According to r²SCAN, LiNbO3-type O<sub>3</sub>TiZn (R3c) (ε<sub>biax</sub> = +1.5% in the (0001) plane) has an ε<sub>s</sub> of 38.4. When unstrained O3TiZn (R-3) is measured, the static permittivity is 19 (microwave dielectric resonator).
According to r²SCAN, Br<sub>6</sub>K<sub>2</sub>LaRb (R3) (ε<sub>biax</sub> = +1% in the (0001) plane) has an ε<sub>s</sub> of 5.3.
According to PBEsol, antifluorite Li<sub>2</sub>O (strained +6.75% in shear between [001] and [110]) has an ε<sub>s</sub> of 7.6. Experiment gives unstrained Li2O (Fm-3m) a static permittivity of 6 (at 7-15 GHz, before irradiation, microwave cavity perturbation).
At the PBEsol level, Na<sub>6</sub>OTe<sub>2</sub> (P-3m1) shows an ε<sub>s</sub> of 12.5.
According to PBEsol, ordered ZnS<sub>0.25</sub>Se<sub>0.75</sub> (P3m1) has an ε<sub>s</sub> of 9.8.
At the PBEsol level, MoN<sub>2</sub> (P-6m2) shows an ε<sub>s</sub> of 15.2.
At the PBEsol level, Ag<sub>2</sub>SiTe<sub>4</sub>Zn (I-4) (remark: doubtful) shows an ε<sub>s</sub> of 13.5.
At the PBEsol level, AuAsO2 (P21/m) (remark: doubtful) shows an ε<sub>s</sub> of 27.9.
According to r²SCAN, SrHfO3 (R-3) (-1% biaxial strain in the (0001) plane) has an ε<sub>s</sub> of 12.1. When unstrained SrHfO3 (Pnma) is measured, the static permittivity is 19 (approximate value).
At the r²SCAN level, CdS<sub>2</sub>SeZn<sub>2</sub> (Imm2) shows an ε<sub>s</sub> of 9.3.
According to PBEsol, Ba<sub>2</sub>S<sub>4</sub>Sn (Ama2) has an ε<sub>s</sub> of 11.5.
According to r²SCAN, Li2BaGeO4 (I-42m) has an ε<sub>s</sub> of 10.2.
At the PBEsol level, Ba2Sr2Li3AgAs4 (Imm2) (remark: doubtful) shows an ε<sub>s</sub> of 25.6.
At the PBEsol level, BiCa<sub>2</sub>O<sub>6</sub>Sc (R3) (strained +2.25% in shear between [0001] and [11-20]) shows an ε<sub>s</sub> of 17.3.
At the PBEsol level, Li<sub>2</sub>Na<sub>2</sub>O<sub>4</sub>Sn (C2/m) (-1.5% axial strain in the [100] direction) shows an ε<sub>s</sub> of 7.7.
According to r²SCAN, ordered In<sub>0.25</sub>Al<sub>0.75</sub>P<sub>0.75</sub>As<sub>0.25</sub> (Pmm2) (under 1.5 GPa pressure) has an ε<sub>s</sub> of 10.2.
At the PBEsol level, fergusonite LaNbO4 (C2/c) (-1% biaxial strain in the (010) plane) shows an ε<sub>s</sub> of 23.3. In experiments on unstrained LaNbO4 (C2/c), the static permittivity is 19.3 (microwave dielectric ceramic).
At the r²SCAN level, wurtzite-kesterite Cu<sub>2</sub>S<sub>4</sub>SiZn (+2% [100] uniaxial strain, lateral dimensions fixed) shows an ε<sub>s</sub> of 8.9.
According to PBEsol, BaOPoZn (P6<sub>3</sub>mc) (remark: doubtful: two programs disagree under PBEsol) has an ε<sub>s</sub> of 14.0.
According to PBEsol, ZnCd3As4O14 (C2) has an ε<sub>s</sub> of 14.5.
According to PBEsol, Ba3Sr3As2PBr3 (Cm) (+3.6% biaxial strain in the (010) plane) (remark: doubtful) has an ε<sub>s</sub> of 16.4.
According to r²SCAN, O<sub>6</sub>PtSeSr (P312) has an ε<sub>s</sub> of 9.2.
At the PBEsol level, BaF<sub>5</sub>Y (P4/mmm) (ε<sub>biax</sub> = -2.25% in the (001) plane) shows an ε<sub>s</sub> of 11.9.
At the PBEsol level, HgMoO<sub>4</sub> (C2/c) shows an ε<sub>s</sub> of 12.9.
At the PBEsol level, AgKO<sub>3</sub>SZn<sub>3</sub> (Cm) (remark: doubtful) shows an ε<sub>s</sub> of 16.6.
At the PBEsol+D4 level, CsHNaP (P3m1) (under 3 GPa pressure) shows an ε<sub>s</sub> of 9.5.
According to PBEsol, LaO<sub>8</sub>ScTa<sub>2</sub> (C2) has an ε<sub>s</sub> of 32.4.
At the LDA level, Cl<sub>2</sub>FK (P4/mmm) shows an ε<sub>s</sub> of 18.6.
At the r²SCAN level, AsCuO<sub>4</sub>Pb (P-1) (ε<sub>biax</sub> = -0.75% in the (001) plane) shows an ε<sub>s</sub> of 12.6.
At the PBEsol level, Cs3RbCu2As2 (Pm) (remark: doubtful) shows an ε<sub>s</sub> of 13.5.
According to PBEsol, double perovskite AlNbO<sub>6</sub>Sr<sub>2</sub> (ε<sub>biax</sub> = +0.5% in the (110) plane) has an ε<sub>s</sub> of 29.2. Experiment gives unstrained AlNbO6Sr2 (Fm-3m) a static permittivity of 19 (ceramic, at 8.3 GHz, sintered in oxygen).
At the PBEsol level, ordered Sr<sub>0.5</sub>Ca<sub>0.5</sub>BiO<sub>3</sub> (R3) (ε<sub>biax</sub> = -2.25% in the (10-10) plane) shows an ε<sub>s</sub> of 20.9.